Calculated properties

1. SrBaAgBi (F-43m), on the lattice of SrCaAgBi: vdW-DF3-opt1 (remark: doubtful) density of states within about 0.2 eV of the Fermi level 0.070 states/eV per atom
2. ZnV4GaC2 (P-6m2, hexagonal): DFT-HSE06 density of states within about 0.2 eV of the Fermi level 0.339 states/eV per atom
3. Hf2TiSe3Te3 (P3m1, trigonal): rVV10 density of states within about 0.2 eV of the Fermi level 0.302 states/eV per atom, shear modulus (Hill average) 20.29 GPa, Young's modulus (Hill average) 50.25 GPa, elastic constant C11 87.43 GPa, elastic constant C12 19.30 GPa, elastic constant C13 12.83 GPa
4. V7Rh (Im-3m): r²SCAN-L density of states within about 0.2 eV of the Fermi level 1.292 states/eV per atom
5. TiCo2P2 (P-3m1, trigonal): r²SCAN+rVV10 density of states within about 0.2 eV of the Fermi level 0.660 states/eV per atom
6. Ni6TaSb (Cmmm, orthorhombic), in the unit cell of Ni6BiSb: DFT-r2SCAN density of states within about 0.2 eV of the Fermi level 0.579 states/eV per atom
7. SrAuPtSi2 (I-4m2): DFT-r2SCAN density of states within about 0.2 eV of the Fermi level 0.436 states/eV per atom, Drude plasma energy (mean over directions) 5.427 eV, Drude plasma energy (in the basal plane) 5.394 eV, Drude plasma energy (along c) 5.493 eV, resistivity times mean free path, ρλ (mean over directions) 12.96 10⁻¹⁶ Ω m², resistivity times mean free path, ρλ (in the basal plane) 12.86 10⁻¹⁶ Ω m²
8. W3Mo (Cmmm): MS-PBEl density of states within about 0.2 eV of the Fermi level 0.468 states/eV per atom